Computed values

compound & system & functional & remark & final-state Si–N bond length (new bond) [Å] & final-state Si–H bond length (new bond) [Å] \\
\hline
otherwise H-covered AlN(0001) & reaction SiH2Cl2(g) + NH2* → NH(SiH2Cl)* + HCl(g) (exchange with a surface group; the molecule's Si atom gives one of its own H atoms to the leaving group, and takes the surface's) at a surface Al atom, H on three top atoms in four, a neighbouring Al bears H, 1.00 nm² cell & r2SCAN+rVV10 & the surface rearranged as it relaxed & 1.67 & 1.47 \\